{"formula": "PdTaNbS4Se2", "sg": "Cm", "xc": "rev-vdW-DF2", "ΔHf [eV per atom]": -0.94}
{"formula": "Co3PtNi2", "sg": "P3m1", "xc": "PET-OMat-S (machine-learned potential)", "ΔHf [eV per atom]": 0.04}
{"formula": "TaAlSi", "sg": "P3_212", "xc": "r²SCAN", "ΔHf [eV per atom]": -0.35}
{"formula": "CuGa2AsS2", "sg": "I-4m2", "xc": "PBEsol", "ΔHf [eV per atom]": -0.48}
{"formula": "PbSiO4", "sg": "C222_1", "xc": "PBEsol", "ΔHf [eV per atom]": -1.71}
{"formula": "Ba3Pt3AlZn2In3", "sg": "Cm", "xc": "SG4", "ΔHf [eV per atom]": -0.53}
{"formula": "Cd2AsCl", "sg": "I-42d", "xc": "PET-OMAD-S (machine-learned potential)", "ΔHf [eV per atom]": -0.39}
{"formula": "Zr3PdPt2Zn3In3", "sg": "Imm2", "xc": "r²SCAN", "ΔHf [eV per atom]": -0.59}
{"formula": "Ba2TeI2", "sg": "R-3m", "xc": "rVV10", "ΔHf [eV per atom]": -1.99}
{"formula": "Pb4SnS3Te2", "sg": "Imm2", "xc": "PET-OMat-S (machine-learned potential)", "ΔHf [eV per atom]": -0.42}
{"formula": "Cu2ZnBr4", "sg": "I-42m", "xc": "MACE-MPA-0+D3(BJ) (machine-learned potential)", "ΔHf [eV per atom]": -0.70}
{"formula": "ordered GaAs0.6Sb0.4", "sg": "Imm2", "xc": "PBEsol", "ΔHf [eV per atom]": -0.22}
{"formula": "Mo4AuC2As", "sg": "P-6m2", "xc": "optB88-vdW", "remark": "doubtful: it includes the strain energy of another functional's geometry", "ΔHf [eV per atom]": -0.02}
{"formula": "CdTlSbTe", "sg": "R3m", "xc": "SCAN", "remark": "doubtful: it includes the strain energy of another functional's geometry", "ΔHf [eV per atom]": -0.17}
{"formula": "ordered NaBr0.75I0.25", "sg": "Pm-3m", "xc": "LDA", "ΔHf [eV per atom]": -1.73}
{"formula": "BaZrP2O8", "sg": "P-3m1", "xc": "PBEsol", "ΔHf [eV per atom]": -2.91}
{"formula": "Mo3ZrSe8", "sg": "P-3m1", "xc": "r²SCAN", "remark": "doubtful: it includes the strain energy of another functional's geometry", "ΔHf [eV per atom]": -0.69}
{"formula": "TiAgAl", "sg": "P63/mmc", "xc": "RPA@r2SCAN", "ΔHf [eV per atom]": -0.16}
{"formula": "CdHfF6", "sg": "Fm-3m", "xc": "HSE06", "ΔHf [eV per atom]": -3.41}
{"formula": "Sc3Cu2Zn", "sg": "P4/mmm", "xc": "PBEsol", "ΔHf [eV per atom]": -0.31}
{"formula": "NaLaLiInCl6", "sg": "R3", "xc": "vdW-DF-cx", "ΔHf [eV per atom]": -2.04}
{"formula": "TiAuIn2", "sg": "P4/mmm", "xc": "PBEsol", "ΔHf [eV per atom]": -0.27}
{"formula": "GaAl2As3", "sg": "Immm", "xc": "SCAN", "remark": "doubtful: it includes the strain energy of another functional's geometry", "ΔHf [eV per atom]": -0.15}
{"formula": "ScZn2", "sg": "P-3m1", "xc": "optB86b-vdW", "ΔHf [eV per atom]": -0.33}
{"formula": "Zr3S2Se4", "sg": "R3", "xc": "LDA", "remark": "doubtful: it includes the strain energy of another functional's geometry", "ΔHf [eV per atom]": -1.45}
{"formula": "MgTaAu2", "sg": "Pmmm", "xc": "LDA", "ΔHf [eV per atom]": -0.33}
{"formula": "MgSn3O4", "sg": "I4mm", "xc": "r2SCAN+rVV10", "ΔHf [eV per atom]": -1.68}
{"formula": "MgAg2SiS4", "sg": "I-42m", "xc": "vdW-DF-C09", "ΔHf [eV per atom]": -0.74}
{"formula": "IrRh5Si4", "sg": "C2/m", "xc": "r2SCAN+SOC", "remark": "doubtful: it includes the strain energy of another functional's geometry", "ΔHf [eV per atom]": -0.81}
{"formula": "TeSe3O12", "sg": "P2", "xc": "PBEsol", "ΔHf [eV per atom]": -0.49}
{"formula": "SnPt2Se6", "sg": "C2/m", "xc": "r2SCAN+rVV10", "ΔHf [eV per atom]": -0.46}
{"formula": "BaPtZn2", "sg": "R-3m", "xc": "HSE06", "ΔHf [eV per atom]": -0.57}